We ran r2SCAN+rVV10 shifted to the HSE06 gap on Li3Tl3MgBr8 (space group R-3m, No. 166) and found that its ordinary refractive index at 589 nm is 2.03 and its real part of the refractive index for E ∥ c at 589 nm is 2.18.